Calculated properties

γ-cuprous bromide
functional: PBE+U
second-order elastic constant C44: 17.29 GPa
νH: 0.355
polycrystalline longitudinal elastic wave velocity vl: 3.225 km s⁻¹
transverse acoustic velocity vT in polycrystalline form: 1.528 km s⁻¹
θD from the mean sound velocity: 177.7 K
measured: C44 14.7 GPa, longitudinal speed of sound 3.33 km/s (single crystal, low temperature, resonant Brillouin scattering), Debye temperature 207 K (300 K)

CuPt-type In0.5Ga0.5P
functional: MACE-MPA-0 (machine-learned potential)
second-order elastic constant C44: 30.65 GPa
νH: 0.292
estimated Vickers hardness (empirical correlation): 5.135 GPa
polycrystalline longitudinal elastic wave velocity vl: 5.194 km s⁻¹
transverse acoustic velocity vT in polycrystalline form: 2.817 km s⁻¹
θD from the mean sound velocity: 325.0 K

ordered Cd0.5Zn0.5S0.5Se0.5 (P3m1, #156)
functional: Stillinger-Weber (force field)
second-order elastic constant C44: 34.41 GPa
νH: 0.266
polycrystalline longitudinal elastic wave velocity vl: 4.838 km s⁻¹
transverse acoustic velocity vT in polycrystalline form: 2.734 km s⁻¹
θD from the mean sound velocity: 314.6 K

PbSi9 (R3m)
functional: PET-OMat-S (machine-learned potential)
second-order elastic constant C44: 39.85 GPa
νH: 0.247
polycrystalline longitudinal elastic wave velocity vl: 6.202 km s⁻¹
transverse acoustic velocity vT in polycrystalline form: 3.596 km s⁻¹
θD from the mean sound velocity: 423.4 K